Computed values

Q: What does r2SCAN meta-GGA give for N on O's site next to N on O's site in HfO2 [Pca21] (in its lowest form at each charge) (remark: the supercell may bias an open shell's anisotropy; not checked against measurements)?
A: The lowest principal value of the defect elastic dipole, q = +3, Fermi energy at the valence-band maximum (expansion positive) is 10.9 eV, the elastic dipole tensor, middle principal component, q = +3, EF at VBM, positive if the defect expands the lattice is 13.2 eV and the largest principal value of the elastic dipole tensor in charge state +3 with the Fermi level at the VBM (positive for lattice expansion) is 22.8 eV.